Calculated properties

When a freestanding HfO₂ membrane with (211) faces and 5 cation layers, derived from the antipolar orthorhombic Pbca polymorph (indexed on a 10.0 × 5.2 × 5.0 Å cell, at +1.5% biaxial strain, bare) is calculated with r²SCAN+rVV10 (remark: not checked against measurements), the in-plane stress along the 7.36 Å cell edge in the bulk crystal at the same strain (tensile positive) is 6.11 GPa, the in-plane σ_bulk perpendicular to the 7.36 Å cell edge at the same strain (σ > 0 in tension) is 6.34 GPa, the magnitude of the in-plane shearing stress parallel to the cell's 7.36 Å side in a bulk crystal under identical strain is 0.53 GPa, the σ_surf along the 7.36 Å cell vector (tension-positive convention) is 3.48 N/m, the in-plane surface stress normal to the 7.36 Å lattice vector (positive = tensile) is 3.73 N/m and the surface shear stress magnitude along the 7.36 Å cell vector is 0.00 N/m.
We ran r²SCAN+rVV10 on a polar o-phase (Pca21) Hf₀.₅Zr₀.₅O₂ (111) film with 5 layers of metal ions and vacuum on both sides (polar axis c, Hf and Zr in alternate planes, at +3% biaxial strain, with 1 × (OH⁻ added on the positive face and H⁺ added on the negative face) per 48 Å² cell) (remark: not checked against measurements) and found that its in-plane stress along the 7.36 Å cell edge in the bulk crystal at the same strain (tensile positive) is 8.70 GPa, its in-plane σ_bulk perpendicular to the 7.36 Å cell edge at the same strain (σ > 0 in tension) is 8.51 GPa and its magnitude of the in-plane shearing stress parallel to the cell's 7.36 Å side in a bulk crystal under identical strain is 1.16 GPa.